Calculated properties

Within r2SCAN meta-GGA, the (11-20) surface of Be₆NiZn (R-3m, #166) (9.2-Å-thick slab) is found to have a specific surface energy of 1.78 J m-2.